Simulation summary

- Ag2W2O7 [P-1, No. 2]: r²SCAN RMS atomic displacement (O, a axis, 298 K) 0.108 Å, O rms displacement from equilibrium along b, ⟨u_b²⟩^(1/2), at 298 K 0.121 Å, 298 K rms displacement ⟨u_c²⟩^(1/2) of oxygen atoms 0.107 Å
- CsEr2Ag3Te5 [Cmcm]: r2SCAN+rVV10 RMS atomic displacement (Er, a axis, 298 K) 0.111 Å, Er rms displacement from equilibrium along b, ⟨u_b²⟩^(1/2), at 298 K 0.119 Å, 298 K rms displacement ⟨u_c²⟩^(1/2) of erbium atoms 0.109 Å, RMS atomic displacement (Te, a axis, 298 K) 0.113 Å, Te rms displacement from equilibrium along b, ⟨u_b²⟩^(1/2), at 298 K 0.112 Å, 298 K rms displacement ⟨u_c²⟩^(1/2) of tellurium atoms 0.111 Å